{"compound": "amorphous In-Ga oxide (In:Ga = 1:2)", "system": "O atom (bonded to 3 Ga; 2.91 Å from the defect) at an O vacancy (charge +2; the missing O was bonded to 3 Ga; nearest metals Ga at 2.1 Å, Ga at 2.4 Å, Ga at 2.5 Å, In at 3.2 Å and Ga at 3.3 Å)", "method": "LAK on r2SCAN geometries", "remark": "such values missed their lab check; a learned potential made the glass", "NQCC C_Q for ¹⁷O [MHz]": 4.79}
{"compound": "amorphous In-Zn-O with In:Zn = 1:2", "system": "O atom (bonded to 2 In and 2 Zn; 3.92 Å from the defect) at interstitial H (charge -1; as H on metal; nearest metals Zn at 1.7 Å, Zn at 1.8 Å, In at 2.9 Å, Zn at 3.0 Å and Zn at 3.2 Å)", "method": "LAK on r2SCAN geometries", "remark": "such values missed their lab check; a learned potential made the glass; usually not the lowest form at this charge", "NQCC C_Q for ¹⁷O [MHz]": -2.76}
{"compound": "amorphous Ga2O3 (a-Ga2O3)", "system": "O atom (neighbours Ga at 1.88 Å (which has 5 O), Ga at 1.89 Å (4 O), Ga at 1.95 Å (4 O); 2.91 Å from the defect) at an O vacancy (charge 0; the missing O was bonded to 3 Ga; nearest metals Ga at 2.1 Å, Ga at 2.1 Å, Ga at 2.3 Å, Ga at 3.0 Å and Ga at 3.2 Å)", "method": "HSE06 on r2SCAN geometries", "remark": "such values missed their lab check; a learned potential made the glass", "NQCC C_Q for ¹⁷O [MHz]": 4.62, "asymmetry parameter η of the electric field gradient tensor": 0.45}
{"compound": "amorphous In-Ga-Zn oxide (In:Ga:Zn = 2:3:1)", "system": "O atom (bonded to 1 In and 2 Ga at 1.86 to 2.27 Å), defect-free, quenched sample 5", "method": "r2SCAN with semicore states", "remark": "such values missed their lab check; a learned potential made the glass", "NQCC C_Q for ¹⁷O [MHz]": 5.74}
{"compound": "amorphous In-Ga-Zn oxide (In:Ga:Zn = 4:1:1)", "system": "O atom (bonded to 4 In at 2.08 to 2.32 Å), defect-free, quenched sample 6", "method": "r2SCAN with semicore states", "remark": "such values missed their lab check; a learned potential made the glass", "NQCC C_Q for ¹⁷O [MHz]": 2.23}
{"compound": "amorphous phase of In-Ga-Zn-O with 2:1:2 cation stoichiometry", "system": "O atom (bonded to 1 In, 1 Ga and 2 Zn at 1.91 to 2.24 Å), no defects, quench #7", "method": "r2SCAN with semicore states", "remark": "such values missed their lab check; a learned potential made the glass", "NQCC C_Q for ¹⁷O [MHz]": 2.23}
{"compound": "amorphous In-Ga-O with In:Ga = 1:5", "system": "O atom (bonded to 2 Ga; to 3 Ga without the defect; 2.46 Å from the defect) at an O vacancy holding one H (charge -1; as H on metal; the missing O was bonded to 3 Ga; nearest metals Ga at 1.7 Å, Ga at 1.8 Å, Ga at 2.2 Å, In at 3.2 Å and Ga at 3.4 Å)", "method": "HSE06 on r2SCAN geometries", "remark": "such values missed their lab check; a learned potential made the glass; metals trap two of the electrons, and in HSE06 such forms are almost never as stable as charge +1", "NQCC C_Q for ¹⁷O [MHz]": -5.10}
{"compound": "amorphous InGaZnO4 (cooled at 3 K/ps)", "system": "O atom (bonded to 2 In and 1 Ga; to 2 In, 1 Ga and 1 Zn without the defect; 2.74 Å from the defect) at an O vacancy with one H 2.3 Å away (charge -1; as H on metal; the missing O was bonded to 2 In and 1 Ga; the metals nearest to the vacant site are Ga at 1.4 Å, In at 1.8 Å, In at 2.2 Å, Ga at 3.3 Å and Zn at 3.5 Å)", "method": "HSE06 on r2SCAN geometries", "remark": "such values missed their lab check; a learned potential made the glass; metals trap two of the electrons, and in HSE06 such forms are almost never as stable as charge +1", "NQCC C_Q for ¹⁷O [MHz]": 4.14}
{"compound": "amorphous Ga-Zn oxide (Ga:Zn = 1:2)", "system": "O atom (bonded to 3 Zn; to 1 Ga and 2 Zn without the defect; 2.56 Å from the defect) at an O vacancy (charge +2; the missing O was bonded to 1 Ga and 3 Zn; nearest metals Zn at 2.5 Å, Zn at 2.7 Å, Zn at 2.8 Å, Zn at 2.9 Å and Ga at 3.0 Å)", "method": "HSE06 on r2SCAN geometries", "remark": "such values missed their lab check; a learned potential made the glass; includes a lasting rearrangement of the glass", "NQCC C_Q for ¹⁷O [MHz]": 5.02}
{"compound": "amorphous phase of In-Ga-Zn-O with 2:1:3 cation stoichiometry", "system": "O atom (bonded to 1 Ga and 2 Zn; to 1 In, 1 Ga and 2 Zn without the defect; 3.04 Å from the defect) at two interstitial H from a split H2 (charge 0; as one H on metal and a hydroxyl; the metals nearest to either H are Zn at 1.7 Å, Zn at 1.8 Å, Zn at 2.2 Å, In at 2.6 Å and In at 2.8 Å)", "method": "LAK on r2SCAN geometries", "remark": "such values missed their lab check; a learned potential made the glass", "NQCC C_Q for ¹⁷O [MHz]": 1.89}
{"compound": "amorphous Ga-Zn-O with Ga:Zn = 2:1", "system": "O atom (bonded to 1 Ga and 2 Zn at 1.81 to 2.01 Å), no defects, quench #4", "method": "r2SCAN with semicore states", "remark": "such values missed their lab check; a learned potential made the glass", "NQCC C_Q for ¹⁷O [MHz]": 5.44}
{"compound": "amorphous In-Ga-Zn oxide (In:Ga:Zn = 3:1:1)", "system": "O atom (bonded to 1 In and 2 Ga at 1.81 to 2.11 Å), defect-free, quenched sample 6", "method": "r2SCAN with semicore states", "remark": "such values missed their lab check; a learned potential made the glass", "NQCC C_Q for ¹⁷O [MHz]": 5.47}